{"compound": "polar Pca2₁ phase of HfO₂ with 6.25 cat.% Mg and 6.25 cat.% W", "system": "zero stress, single Hf₂₈Mg₂W₂O₆₄ SQS, lowest-energy unconstrained switching path found, 32 f.u. reversed", "method": "r2SCAN+rVV10", "remark": "not checked against measurements", "switching barrier [meV per formula unit]": 51.2}
{"compound": "Zn-Zr co-doped wurtzite AlN with 16.7% Zn and 16.7% Zr on the cation sites", "system": "(0001) film, biaxial strain ε = -2%, one Al₃₂Zn₈Zr₈N₄₈ quasirandom cell, lowest-lying unconstrained +P to −P path found, 48 f.u.", "method": "HSE06 on r2SCAN+rVV10 geometries", "remark": "not checked against measurements", "switching barrier [meV per formula unit]": 65.7}
{"compound": "polar Pca2₁ phase of HfO₂ with 6.25 cat.% Al and 6.25 cat.% Nb", "system": "film orientation (001), biaxial strain -2%, one Hf₂₈Al₂Nb₂O₆₄ SQS, switching path: uniform, polar ↔ spacer layer swap", "method": "HSE06 on r2SCAN+rVV10 geometries", "remark": "not checked against measurements", "switching barrier [meV per formula unit]": 82.6}
{"compound": "Zn-Ti co-doped wurtzite AlN with 16.7% Zn and 16.7% Ti on the cation sites", "system": "(0001) film, biaxial strain ε = -2%, one Al₃₂Zn₈Ti₈N₄₈ quasirandom cell, lowest-lying unconstrained +P to −P path found, 48 f.u.", "method": "HSE06 on r2SCAN+rVV10 geometries", "remark": "not checked against measurements", "switching barrier [meV per formula unit]": 87.3}
{"compound": "Ga-Y co-doped wurtzite AlN with 12.5% Ga and 12.5% Y on the cation sites", "system": "σ = 0, Al₃₆Ga₆Y₆N₄₈ SQS (one configuration), homogeneous P reversal, wurtzite → h-BN-like → inverted wurtzite", "method": "HSE06 on r2SCAN+rVV10 geometries", "remark": "not checked against measurements", "switching barrier [meV per formula unit]": 239.9}
{"compound": "Na-doped polar orthorhombic HfO₂ (Pca2₁) with Na on 6.25% of cation sites and charge-compensating vacancies on 4.69% of O sites", "system": "stress-free, single Hf₃₀Na₂O₆₁ special quasirandom structure, collective polarization reversal through the nonpolar tetragonal intermediate", "method": "LDA", "remark": "not checked against measurements; the tetragonal structure is distorted", "switching barrier [meV per formula unit]": 14.6, "energy of the reversed state relative to the start, with the dopants left in place [meV per formula unit]": 8.8, "spontaneous polarization (half the charge switched along c) [μC/cm²]": 38.7}
{"compound": "Gd-doped polar orthorhombic HfO₂ (Pca2₁) with Gd on 6.25% of cation sites and charge-compensating vacancies on 1.56% of O sites", "system": "film orientation (111), biaxial strain -2%, one Hf₃₀Gd₂O₆₃ SQS, switching path: uniform, polar ↔ spacer layer swap", "method": "r²SCAN", "remark": "not checked against measurements", "switching barrier [meV per formula unit]": 59.6, "energy of the reversed state relative to the start, with the dopants left in place [meV per formula unit]": 19.6, "spontaneous polarization (half the charge switched along c) [μC/cm²]": 51.2}
{"compound": "polar orthorhombic (Pca21) ZrO2 with Ce on 6.25% of the cation sites", "system": "(111) film at +1% biaxial strain, one quasi-random Zr30Ce2O64 cell, uniform polarization reversal with oxygen crossing the cation planes, through Pbcm", "method": "PBEsol", "remark": "not checked against measurements", "switching barrier [meV per formula unit]": 143.1, "energy of the reversed state relative to the start, with the dopants left in place [meV per formula unit]": -2.7, "spontaneous polarization (half the charge switched along c) [μC/cm²]": 69.8}
{"compound": "wurtzite AlN with Mg on 12.5% of the cation sites and Zr on 12.5% of the cation sites, with the dopants filling whole columns along c", "system": "stress-free, Al36Mg6Zr6N48 cell, lowest unconstrained path found for polarization reversal in 48 formula units", "method": "HSE06 on r2SCAN+rVV10 geometries", "remark": "not checked against measurements", "switching barrier [meV per formula unit]": 68.7}
{"compound": "wurtzite-type ZnO with cobalt substituted on 16.7% of the cation sites", "system": "σ = 0, Zn₄₀Co₈O₄₈ SQS (one configuration), homogeneous P reversal, wurtzite → h-BN-like → inverted wurtzite", "method": "PBEsol", "remark": "not checked against measurements; a structure has almost no gap, so the k-mesh may be too coarse; an electronic state is unsure", "switching barrier [meV per formula unit]": 126.1, "energy of the reversed state relative to the start, with the dopants left in place [meV per formula unit]": -0.8}
{"compound": "polar Pca2₁ phase of Hf₀.₅Zr₀.₅O₂ with 6.25 cat.% Sr and 12.5 cat.% Ta", "system": "zero stress, single Hf₁₃Zr₁₃Ta₄Sr₂O₆₄ SQS, homogeneous polarization switching via Pbcm, O ions crossing the cation planes", "method": "PBEsol", "remark": "not checked against measurements", "switching barrier [meV per formula unit]": 143.2, "energy of the reversed state relative to the start, with the dopants left in place [meV per formula unit]": -0.7, "spontaneous polarization (half the charge switched along c) [μC/cm²]": 72.3}
{"compound": "wurtzite AlN with Mg on 16.7% of the cation sites and Hf on 16.7% of the cation sites", "system": "(0001) film at -3% biaxial strain, one quasi-random Al32Mg8Hf8N48 cell, uniform polarization reversal through the layered hexagonal structure", "method": "LDA", "remark": "not checked against measurements", "switching barrier [meV per formula unit]": 454.1, "energy of the reversed state relative to the start, with the dopants left in place [meV per formula unit]": -5.8, "spontaneous polarization (half the charge switched along c) [μC/cm²]": 135.4}
{"compound": "wurtzite AlN with Be on 16.7% of the cation sites and Si on 16.7% of the cation sites", "system": "stress-free, one quasi-random Al32Be8Si8N48 cell, lowest unconstrained path found for polarization reversal in 48 formula units", "method": "HSE06 on r2SCAN+rVV10 geometries", "remark": "not checked against measurements", "switching barrier [meV per formula unit]": 76.6}
{"compound": "Ce-substituted wurtzite ZnO (cation-site fraction 2.08%) with compensating cation vacancies (cation-site fraction 2.08%)", "system": "σ = 0, Zn₄₆CeO₄₈ SQS (one configuration), homogeneous P reversal, wurtzite → h-BN-like → inverted wurtzite", "method": "PBEsol", "remark": "not checked against measurements", "switching barrier [meV per formula unit]": 118.6, "energy of the reversed state relative to the start, with the dopants left in place [meV per formula unit]": -0.1, "spontaneous polarization (half the charge switched along c) [μC/cm²]": 88.9}
{"compound": "Hf-substituted wurtzite Zn₀.₆₇Mg₀.₃₃O (cation-site fraction 4.17%) with compensating cation vacancies (cation-site fraction 4.17%)", "system": "zero stress, single Zn₂₈Mg₁₆Hf₂O₄₈ SQS, lowest-energy unconstrained switching path found, 48 f.u. reversed", "method": "PBEsol", "remark": "not checked against measurements", "switching barrier [meV per formula unit]": 18.7}
{"compound": "Sc-doped polar orthorhombic HfO₂ (Pca2₁) with Sc on 12.5% of cation sites and charge-compensating vacancies on 3.12% of O sites", "system": "film orientation (111), biaxial strain -2%, one Hf₂₈Sc₄O₆₂ SQS, switching path: uniform, polar ↔ spacer layer swap", "method": "HSE06 on r2SCAN+rVV10 geometries", "remark": "not checked against measurements", "switching barrier [meV per formula unit]": 66.6}